r²SCAN gives Sm3CuGeS7 in P63 an energy separation ΔE to the next valence band of 0.00 eV. r²SCAN predicts that Mn2CuAl3 in Cmmm has a Mn 3d orbital occupancy per atom of 5.9, a centroid of the occupied Mn 3d PDOS (EF = 0) of -2.47 eV, a Cu 3d orbital occupancy per atom of 9.7, a centroid of the occupied Cu 3d PDOS (EF = 0) of -3.78 eV, an Al 3p orbital occupancy per atom of 2.5 and a centroid of the occupied Al 3p PDOS (EF = 0) of -3.97 eV. r²SCAN gives PdPt9Al2 in P4/mmm a N(EF) with SOC of 0.82 per eV per atom. r²SCAN gives Mg4SnBi in C2/m a Bi 6p orbital occupancy per atom of 4.9 and a centroid of the occupied Bi 6p PDOS (EF = 0) of -3.65 eV. r²SCAN gives alpha-zirconium diantimonide a free-carrier plasma energy without interband screening of 1.63 eV, a minimum unscreened ħω_p over polarizations of 1.22 eV, a lowest plasmon excitation energy of 16.79 eV, a solar-weighted absorptance of an optically thick sample of 46 %, a VLT (10 nm film) of 20 % and a spectral width of the hyperbolic regime of 0.00 eV. r²SCAN gives La3Rh9GeB2 in P-3m1 a bulk modulus of 160 GPa. r2SCAN+U predicts that CsMnHP3O10 in C2 has an average spin moment ms per Mn site including the moments it induces of 4 μ_B. r2SCAN+U gives PbGa2UBr8 in P2/m a mh at 5° to [001] of 1.0 mₑ, a mh* (5° from a*) of 2.6 mₑ and a mh* along b of 23 mₑ. r²SCAN gives TaWMo2 in P4/mmm an average Bader volume per Ta atom of 15.1 Å³, an average Bader volume per W atom of 16.9 Å³ and an average Bader volume per Mo atom of 16.4 Å³. r2SCAN+U predicts that Al2CrO5 in C2/c has a ratio of bulk modulus to shear modulus of 1.70, a vl of 9.84 km/s, a sound velocity vT (shear mode) of 5.65 km/s, an average sound velocity of 6.28 km/s, a Debye temp. of 896 K and a κ_min of 2.7 W/m-K. r2SCAN+rVV10 gives La4AsP2N in Cmcm a pressure derivative of the band gap of -4.6 meV/GPa, a calculated V(dE_g/dV) of 0.31 eV, a calculated aV (lowest direct gap) of 0.66 eV and a K of 66.5 GPa. r2SCAN+U gives Mn3TeO8 in P1 a pressure derivative of the band gap of -7.3 meV/GPa, a calculated V(dE_g/dV) of 1.29 eV, a calculated aV (lowest direct gap) of 1.34 eV, a d(log moment)/d(log volume) of 0.34 and a K of 176 GPa.